* Ga₆AgSr (P4/mmm): r2SCAN meta-GGA Sr 4d partial density of states at the Fermi level per eV per Sr atom 0.29, Ag 4d partial density of states at the Fermi level per eV per Ag atom 0.037, Ga 4s partial density of states at the Fermi level per eV per Ga atom 0.055, Ga 4p partial density of states at the Fermi level per eV per Ga atom 0.22
* Mg3Zn3Ga (C2/m): r2SCAN meta-GGA Zn 3d partial density of states at the Fermi level per eV per Zn atom 0.006, Ga 4s partial density of states at the Fermi level per eV per Ga atom 0.057, Ga 4p partial density of states at the Fermi level per eV per Ga atom 0.44
* Zn₄Mn₁₂CN₃ (P4/mmm): r2SCAN meta-GGA Mn 3d partial density of states at the Fermi level per eV per Mn atom 0.53, Zn 3d partial density of states at the Fermi level per eV per Zn atom 0.014, C 2p partial density of states at the Fermi level per eV per C atom 0.21, N 2p partial density of states at the Fermi level per eV per N atom 0.078
* NbInCoS₃ (P2₁/m): r2SCAN meta-GGA Co 3d partial density of states at the Fermi level per eV per Co atom 0.23, In 5s partial density of states at the Fermi level per eV per In atom 0.015, In 5p partial density of states at the Fermi level per eV per In atom 0.018, Nb 4d partial density of states at the Fermi level per eV per Nb atom 0.26, S 3p partial density of states at the Fermi level per eV per S atom 0.040
* Ag5Au6In (Immm): r2SCAN meta-GGA Ag 4d partial density of states at the Fermi level per eV per Ag atom 0.047, Au 5d partial density of states at the Fermi level per eV per Au atom 0.091, In 5s partial density of states at the Fermi level per eV per In atom 0.15, In 5p partial density of states at the Fermi level per eV per In atom 0.52
* LiO₈ (P2/m): r2SCAN+rVV10 O 2p partial density of states at the Fermi level per eV per O atom 0.15
* PdSrAs (P6̄m2): r2SCAN meta-GGA Sr 4d partial density of states at the Fermi level per eV per Sr atom 0.26, Pd 4d partial density of states at the Fermi level per eV per Pd atom 0.48, As 4s partial density of states at the Fermi level per eV per As atom 0.021, As 4p partial density of states at the Fermi level per eV per As atom 0.74
* YNi2Al5 (Immm): r2SCAN meta-GGA Y 4d partial density of states at the Fermi level per eV per Y atom 0.43, Ni 3d partial density of states at the Fermi level per eV per Ni atom 0.28, Al 3p partial density of states at the Fermi level per eV per Al atom 0.19
* Sn₂Rh₅Y (Immm): r2SCAN meta-GGA Y 4d partial density of states at the Fermi level per eV per Y atom 0.23, Rh 4d partial density of states at the Fermi level per eV per Rh atom 1.11, Sn 5s partial density of states at the Fermi level per eV per Sn atom 0.050, Sn 5p partial density of states at the Fermi level per eV per Sn atom 0.26
* UAgTlTe₃ (Cmcm): r2SCAN+rVV10 Te 5p partial density of states at the Fermi level per eV per Te atom 0.12
* Pd₂NbTe₃ (P2₁/m): r2SCAN+rVV10 Pd 4d partial density of states at the Fermi level per eV per Pd atom 0.36, Nb 4d partial density of states at the Fermi level per eV per Nb atom 0.56, Te 5s partial density of states at the Fermi level per eV per Te atom 0.009, Te 5p partial density of states at the Fermi level per eV per Te atom 0.46
* Fr2TlF4 (I4/mmm): r2SCAN meta-GGA Tl 6s partial density of states at the Fermi level per eV per Tl atom 0.61, Tl 6p partial density of states at the Fermi level per eV per Tl atom 0.028, F 2p partial density of states at the Fermi level per eV per F atom 0.11